Computed values

BaAuAl$_{2}$Ge [#107]; r²SCAN; electrical resistivity at 300 K: 26.8 micro-ohm cm
MoP [#187], biaxial ε$_{∥}$ = +1%, (0001) plane; PBEsol; electrical resistivity at 300 K: 10.6 micro-ohm cm
BaAlAu$_{2}$Zn [#119]; r²SCAN; electrical resistivity at 300 K: 33.6 micro-ohm cm
Ti$_{2}$ZnGa [#139]; PBEsol; electrical resistivity at 300 K: 24.1 micro-ohm cm
Ba$_{3}$Mg$_{2}$ [#164]; r²SCAN; electrical resistivity at 300 K: 111.5 micro-ohm cm
InSn$_{2}$Te$_{3}$ [#164]; PBEsol (remark: doubtful); electrical resistivity at 300 K: 52.2 micro-ohm cm
Sc$_{6}$Al$_{2}$CN [#225], uniaxial strain ∥ [111]: -2.4%; r²SCAN; electrical resistivity at 300 K: 21.4 micro-ohm cm
BaCaZn [#123]; PBEsol; electrical resistivity at 300 K: 33.2 micro-ohm cm
NbRuCu4 [F-43m]; PBEsol; electrical resistivity at 300 K: 23.3 micro-ohm cm
Mg$_{2}$ZrRh$_{4}$Ge [#123]; r²SCAN; electrical resistivity at 300 K: 14.8 micro-ohm cm
Ta$_{2}$WMo$_{2}$C$_{5}$ [#156]; PBEsol; electrical resistivity at 300 K: 33.9 micro-ohm cm
Ca$_{2}$Pd$_{3}$ [#71]; PBEsol; electrical resistivity at 300 K: 9.9 micro-ohm cm
Ta$_{2}$Al [#69]; r²SCAN; electrical resistivity at 300 K: 18.9 micro-ohm cm; vs experiment: Ta2Al (P42/mnm): resistivity 462 μΩ cm
ScRhCu4 [F-43m]; PBEsol; electrical resistivity at 300 K: 25.1 micro-ohm cm
Ba$_{2}$PtCu [#38]; PBEsol; electrical resistivity at 300 K: 32.2 micro-ohm cm
Al$_{2}$RuCu [#225], in the Ti$_{2}$RuCu lattice; r²SCAN; electrical resistivity at 300 K: 14.3 micro-ohm cm
Ag3MoRu3Ta [P-6m2], lattice parameters set to TaMoRu3Pt3 values; PBEsol; electrical resistivity at 300 K: 70.3 micro-ohm cm
AgScZr2 [Pmm2]; PBEsol; electrical resistivity at 300 K: 56.9 micro-ohm cm
IrCu [#129]; PBEsol; electrical resistivity at 300 K: 14.2 micro-ohm cm
SrMgCu$_{2}$Si$_{2}$ [#164]; PBEsol; electrical resistivity at 300 K: 16.4 micro-ohm cm
Pd$_{2}$CuAl$_{4}$ [#123]; PBEsol; electrical resistivity at 300 K: 7.7 micro-ohm cm
MgLa$_{2}$InN [#123]; r²SCAN (remark: doubtful); electrical resistivity at 300 K: 57.5 micro-ohm cm
Sr2Al3 [Fdd2], on the lattice of Ca2Al3; r²SCAN; electrical resistivity at 300 K: 110.3 micro-ohm cm
ZnNiP [#129]; r²SCAN; electrical resistivity at 300 K: 20.2 micro-ohm cm
hR24-WB$_{3}$; PBEsol; electrical resistivity at 300 K: 14.7 micro-ohm cm
Mg$_{3}$TiIr$_{4}$ [#123]; r²SCAN; electrical resistivity at 300 K: 4.9 micro-ohm cm
YCuAg [C2/m]; PBEsol; electrical resistivity at 300 K: 17.5 micro-ohm cm
AgIn$_{2}$ [#123]; r²SCAN; electrical resistivity at 300 K: 10.8 micro-ohm cm
Nb$_{3}$Au [#65]; PBEsol; electrical resistivity at 300 K: 15.9 micro-ohm cm
Pd$_{5}$AgSi [#123]; r²SCAN; electrical resistivity at 300 K: 5.6 micro-ohm cm
HfTiC2 [Pmmn], on the lattice of HfZrC2; PBEsol; electrical resistivity at 300 K: 30.5 micro-ohm cm
SrBa [#221]; PBEsol (remark: doubtful: two programs disagree under PBEsol); electrical resistivity at 300 K: 30.0 micro-ohm cm